Computed values

* a shorted capacitor of tetragonal (P4mm) PbZr0.5Ti0.5O3 (001) between VN(001) electrodes, 17 cation planes thick, ending in PbO, ordered alloy, rock-salt VN strained to fit the film, abrupt single-domain model, planes counted from the interface that the polarization points away from: r²SCAN+rVV10 (remark: not checked against measurements) electronic density of states D(EF) in cation layer 13 8.4e-05 per eV per cation, electronic density of states D(EF) in cation layer 14 0.00056 per eV per cation, electronic density of states D(EF) in cation layer 15 0.0029 per eV per cation, electronic density of states D(EF) in cation layer 16 0.0061 per eV per cation, electronic density of states D(EF) in cation layer 17 0.069 per eV per cation
* a shorted capacitor of tetragonal (P4mm) BaTiO3 (001) between Cr(001) electrodes, 17 cation planes thick, ending in BaO, bcc Cr strained to fit the film, started as one domain, polarity named as it started, planes counted from the interface that the polarization points away from: r²SCAN+rVV10 (remark: not checked against measurements; the film split into two opposed domains, so its polarization and field are only means) electronic density of states D(EF) in cation layer 13 0.012 per eV per cation, electronic density of states D(EF) in cation layer 14 0.80 per eV per cation, electronic density of states D(EF) in cation layer 15 0.0075 per eV per cation, electronic density of states D(EF) in cation layer 16 0.41 per eV per cation, electronic density of states D(EF) in cation layer 17 0.050 per eV per cation
* short-circuited capacitor of tetragonal P4mm KNbO3(001) with Ni-terminated NiAl(001) electrodes, 16 cation planes thick, ending in NbO2 below and KO above, CsCl-type NiAl strained to fit the film, abrupt single-domain model, polarized toward the top interface, reached by spontaneous reversal from the opposite polarity, planes counted from the interface that the polarization points away from: r²SCAN+rVV10 (remark: not checked against measurements) electronic density of states D(EF) in cation layer 13 0.0085 per eV per cation, electronic density of states D(EF) in cation layer 14 0.00091 per eV per cation, electronic density of states D(EF) in cation layer 15 0.15 per eV per cation, electronic density of states D(EF) in cation layer 16 0.026 per eV per cation
* shorted capacitor with a tetragonal PbTiO3 (001) ferroelectric layer (P4mm) on SrRuO3(001) with SrO termination and under Ir(001), film of 17 cation planes, TiO2-terminated on both sides, cubic SrRuO3 perovskite and fcc iridium adopting the film's in-plane lattice, abrupt single-domain model, polarized away from the top interface, planes counted from the interface P points away from: r²SCAN+rVV10 (remark: not checked against measurements) electronic density of states D(EF) in cation layer 13 0.30 per eV per cation, electronic density of states D(EF) in cation layer 14 0.0046 per eV per cation, electronic density of states D(EF) in cation layer 15 0.50 per eV per cation, electronic density of states D(EF) in cation layer 16 0.0056 per eV per cation, electronic density of states D(EF) in cation layer 17 0.36 per eV per cation
* Pt(001)/P4mm-BaTiO3(001)/Pt(001) junction in short circuit, 17 cation planes, TiO2 termination, platinum (fcc) strained to fit the film, abrupt single-domain model, aluminum replacing every outermost cation at the top interface, P directed toward the top, counting planes from the interface P points away from: r²SCAN+rVV10 (remark: not checked against measurements) electronic density of states D(EF) in cation layer 13 0.072 per eV per cation, electronic density of states D(EF) in cation layer 14 0.0014 per eV per cation, electronic density of states D(EF) in cation layer 15 0.13 per eV per cation, electronic density of states D(EF) in cation layer 16 0.013 per eV per cation, electronic density of states D(EF) in cation layer 17 0.0023 per eV per cation
* Au(001)/P4mm-PbTiO3(001)/Au(001) junction in short circuit, 17 cation layers with PbO termination, fcc Au coherently strained to the film in-plane, ideal abrupt interfaces, single domain, plane 1 at the tail-end interface of P: r²SCAN+rVV10 (remark: not checked against measurements; the electrode is strained by up to 5.7%) electronic density of states D(EF) in cation layer 13 0.00064 per eV per cation, electronic density of states D(EF) in cation layer 14 0.00083 per eV per cation, electronic density of states D(EF) in cation layer 15 0.0074 per eV per cation, electronic density of states D(EF) in cation layer 16 0.017 per eV per cation, electronic density of states D(EF) in cation layer 17 0.15 per eV per cation